Simulation summary

* Ta3 V1 (Fm-3m, #225), (110) surface plane, 4.5-Å-thick slab: r²SCAN DOS within ~0.2 eV of EF 1.460 states/eV per atom
* Pd1 Sc1 (Cmcm, #63): HSE calculated energy gap 0.00 eV; vs observed: Pd1 Sc1 (CsCl type, Pm-3m): band gap 0 eV (a metal, no gap)
* B-Ta2O5, (001) surface plane, 8.0-Å-thick slab: WC (remark: doubtful: it includes the strain energy of another functional's geometry) γ_surf 1.59 J m⁻²
* Pt1 Ta1 (Pmma, #51), (001) surface plane, 14.9-Å-thick slab: HSE (remark: doubtful: it includes the strain energy of another functional's geometry) γ_surf 2.50 J m⁻²
* Cd4 Te5 Zn1 (I-4, #82): r²SCAN average electron effective mass 0.09 m_e
* Ga1 Si2 Ti5 (I4/mcm, #140): HSE DOS within ~0.4 eV of EF 0.793 states/eV per atom
* Cd1 Cu2 Ge1 Se1 Te3 (Cm, #8), (010) surface plane, 12.8-Å-thick slab: r²SCAN electron affinity (EA) 4.54 eV
* Ni1 S8 Zr4 (C2/m, #12), neutral S vacancy (V_S) (site 3 of 3), 26-atom cell, chemical potentials of the pure elements: PET-MAD-S 1.6 (machine-learned potential) E_form 3.57 eV
* Al2 In2 P1 Sb3 (P1, #1), As-on-Sb substitution (As_Sb) (site 1 of 3), 1 out of 12: HISS calculated largest eigenvalue gap in the neighborhood of the Fermi level 1.147 eV, calculated HOMO-LUMO gap 1.147 eV
* Co1 Ni2 (I41/amd, #141): GGA-PBEsol (remark: without LO-TO splitting) highest optical phonon frequency at Γ 292 1/cm
* beta-V2O5, Ni-on-vanadium substitution (Ni_V) (4-fold site), 1 out of 8: r2SCAN+D3(BJ) net μ_spin per cell 1 μB, largest local magnetic moment (spin contribution) 0.746 μB
* Nb2Co (I4/mcm), (101) surface, 9.6 Å film: HISS+SOC (remark: doubtful: it includes the strain energy of another functional's geometry) γ_surf 2.91 J m⁻²
* N1 Nb2 Zr1 (P4/nmm, #129), (101) surface plane, 9.4-Å-thick slab: HSE DOS within ~0.2 eV of EF 0.610 states/eV per atom
* Na2 Pt1 S2 (Immm, #71): MACE-MPA-0+D3(BJ) (machine-learned potential) E_f -0.95 eV/atom
* Hf6Rh8NiPt (I4/mmm): GGA-PBEsol DOS within ~0.4 eV of EF 0.531 states/eV per atom, mixing energy relative to Hf3Rh4Ni and Hf3Rh4Pt in the P4/mmm structure -15.65 meV atom⁻¹
* Al8 Co4 Sc1 (Immm, #71), Pb-on-Al substitution (Pb_Al) (next to 5 Al, 4 Co and 1 Sc), 1 out of 16: r²SCAN unit-cell parameter a 5.085 Å, unit cell dimension b 8.414 Å, lattice parameter c 8.476 Å, average distance from the dopant site to its 10 nearest neighbors 2.762 Å, ΔV_atom/V_atom 2.782 %
* Ni2AlP (P21/c), (010) surface, 5.4 Å film: r²SCAN mean nearest-neighbour distance 2.234 Å, distance between the top and bottom atomic planes of the slab 5.072 Å, minimum distance between any two atoms 2.139 Å
* Cs3 Hg2 Rb1 Sn2 (Pm, #6), Sr-on-Rb substitution (Sr_Rb), 1 out of 4: r²SCAN unit-cell parameter a 6.860 Å, unit cell dimension b 6.960 Å, lattice parameter c 7.830 Å, average distance from the dopant site to its 15 nearest neighbors 4.293 Å, ΔV_atom/V_atom -2.758 %
* In6P3As2Sb (P1), Te substituting for As, 1 in 6: WC calculated HOMO-LUMO gap 0.000 eV
* C5 Ti3 Zr2 (R-3m, #166), neutral Ti-on-Zr antisite defect (Ti_Zr), 40-atom cell, chemical potentials of the pure elements: HSE (remark: doubtful: it includes the strain energy of another functional's geometry) E_form 0.14 eV
* Au2 Pd1 (R-3m, #166), (10-11) surface plane, 8.6-Å-thick slab: SG4 electron work function 5.00 eV
* ilmenite CdSnO3 (R-3), Mn substituting for Sn, 1 in 8: mBJ net μ_spin per cell 3 μB, largest local magnetic moment (spin contribution) 2.581 μB
* skutterudite IrAs3, Sb-on-As substitution (Sb_As), 1 out of 24: B1WC calculated largest eigenvalue gap in the neighborhood of the Fermi level 0.809 eV, calculated HOMO-LUMO gap 0.809 eV
* Al4 La3 Si6 (P-3m1, #164): r²SCAN DOS within ~0.4 eV of EF 0.330 states/eV per atom